First-principles data

compound & space group & system & functional & remark & result \\
\hline
Sr2Ca3Zn2 & C2/m & - & r²SCAN & - & magnitude of C$_Q$(Zn) 5.78 MHz; highest NQR transition frequency for Zn 1.70 MHz \\
rhombohedral arsenic tritelluride & - & mobile electrons & r²SCAN+SOC & The undoped crystal's own electrons and holes change the coefficient by 10 μV/K or more up to 10¹⁸ per cm³ at 300 K, up to 10¹⁹ at 600 K and up to 10²⁰ at 900 K, and the second set's often at heavier doping and lower temperature too. Those values hang on the gap, and on giving electrons and holes the same relaxation time. r2SCAN usually makes a gap too narrow. HSE06 gives these bands a gap of 0.38 eV & maximum power factor divided by relaxation time at 300 K 19 ×10¹⁰ W/(m K² s) \\
NpThK$_2$Te$_4$ & P2/m, No. 10 & - & r²SCAN+rVV10 & - & energy above hull (E$_{hull}$) 25 meV/atom \\
La6Au2CO & P21/c & - & r²SCAN & - & zz component of the Au electric-field-gradient tensor in its principal axis system 9.65 ×10²¹ V/m²; asymmetry parameter of the electric field gradient at Au 0.22; magnitude of C$_Q$(Au) 128 MHz; highest NQR transition frequency for Au 64.4 MHz \\
ZrSe$_2$ (zirconium diselenide) & P6$_3$mc, No. 186 & - & r²SCAN+SOC & The undoped crystal's own electrons and holes change the coefficient by 10 μV/K or more up to 10¹⁸ per cm³ at 600 K and up to 10¹⁹ at 900 K, and the second set's often at heavier doping and lower temperature too. Those values hang on the gap, and on giving electrons and holes the same relaxation time. r2SCAN usually makes a gap too narrow. HSE06 gives these bands a gap of 0.92 eV & thermoelectric power of the undoped crystal at 300 K 116 μV/K; thermoelectric power of the undoped crystal at 600 K 11 μV/K; thermoelectric power of the undoped crystal at 900 K -14 μV/K \\
C14 Laves phase Ni$_3$Mo$_2$Si & - & - & r²SCAN+SOC & - & magnetocrystalline anisotropy constant -0.38 MJ/m³ \\
film of tetragonal YSi$_2$(001) on cubic Cu$_3$VSe$_4$(100) & - & - & r²SCAN+rVV10 & this method failed a lab check: work of separation & work of separation W$_{sep}$ 0.92 J m⁻² \\
ZnAu$_2$Ca$_3$ & P4/mmm, No. 123 & - & r²SCAN & - & zz component of the Au electric-field-gradient tensor in its principal axis system -5.21 ×10²¹ V/m²; asymmetry parameter of the electric field gradient at Au 0.00; magnitude of C$_Q$(Au) 68.9 MHz; highest NQR transition frequency for Au 34.5 MHz \\
ferroelectric orthorhombic hafnia & - & substitutional cobalt impurity at the hafnium site, in the growth environment that most promotes this defect & r²SCAN with HSE06 band edges & - & defect formation energy E^f for a mid-gap Fermi level 0.37 eV \\
glassy B$_{17}$Fe$_{73}$Y$_{10}$ & - & - & r²SCAN & a learned potential made the glass; the density missed its lab check & E 128.912 GPa; mean coordination by solid-angle shells 11.995; mean bond length by solid-angle shells 2.593 Å \\
cubic Bi$_4$Ge$_3$O$_{12}$(110) covered by tetragonal CuBS$_2$(101) & - & - & r²SCAN+rVV10 with HSE06 band edges & this method missed its lab check & conduction band step from Bi$_4$Ge$_3$O$_{12}$ to CuBS$_2$ -0.18 eV \\
YNbPd2Sn2 & Pmn21 & - & r²SCAN+SOC & The undoped crystal's own electrons and holes change the coefficient by 10 μV/K or more up to 10¹⁹ per cm³ at 600 K and up to 10²⁰ at 900 K, and the second set's often at heavier doping and lower temperature too. Those values, of which some even have their sign reversed, hang on the gap, and on giving electrons and holes the same relaxation time. HSE06 gives these bands a gap of 0.54 eV & Seebeck coefficient S (undoped, DOS scattering, 300 K) -191 μV/K \\